First-principles data

Cu(111) (bare) versus SiOCH, represented by methylated amorphous SiO₂ with 2.8 Si–CH₃ and 1.4 OH per nm², initial uptake of HfCl4 after the inhibitor butylphosphonic acid (100 Pa; a full layer wherever it stays), precursor gas at 10 Pa by transition-state theory on rev-vdW-DF2//r2SCAN+rVV10 (no better than guessing on published processes) (remark: this method missed its lab check on sticking probabilities; first steps on ideal surfaces, not a film's selectivity; one patch of a glass that a learned potential made; the limits are for a further step that takes 1 s or no time; the slab may have a lower form; this approach missed its lab check on selectivity; uptake on Cu(111) is rough) => lower limit of log10 of the uptake rate on Cu(111) over that on SiOCH (150 °C) -19.6, lower limit of log10 of the uptake rate on Cu(111) over that on SiOCH (250 °C) -19.1, lower limit of log10 of the uptake rate on Cu(111) over that on SiOCH (350 °C) -18.7, upper limit of log10 of the uptake rate on Cu(111) over that on SiOCH (150 °C) -13.1, upper limit of log10 of the uptake rate on Cu(111) over that on SiOCH (250 °C) -11.3, upper limit of log10 of the uptake rate on Cu(111) over that on SiOCH (350 °C) -10.0